r2SCAN+rVV10 run on OH-terminated amorphous SiO2 (4.1 OH nm⁻²), etch step (*O)2Si(OH)2 + H2O(g) → (*O)Si(OH)3 + *OH (H2O breaking the Si-O back bond; once the site has reacted with 1 H2O), Si site with initial Si-O bond lengths of 1.62, 1.63, 1.63 and 1.64 Å, cleavage of the 1.63 Å bond, 1.45 nm² surface cell (remark: one patch of a glass that a learned potential made; one site of one small amorphous model; the surface is metastable, as it has a lower form; charges from the smooth valence density) finished: total QTAIM charge of the gas-derived atoms at the transition state = -0.04 e, total QTAIM charge of the gas-derived atoms with the reaction products adsorbed = -0.09 e
r2SCAN+rVV10 run on (0001) surface of β-Si3N4 terminated by NH2 (6.0 nm⁻²) and NH (6.0 nm⁻²), etch step (*N)2SnF2 + HF(g) → (*N)SnF3···*NH (HF adding across the Sn-N back bond; once the site has reacted with 1 HF; Sn in place of the reacting Si atom; the site also has a dative bond to *NH2), in-plane cell area of 1.50 nm² (remark: charges from the smooth valence density) finished: total QTAIM charge of the gas-derived atoms at the transition state = -0.17 e, total QTAIM charge of the gas-derived atoms with the reaction products adsorbed = -0.30 e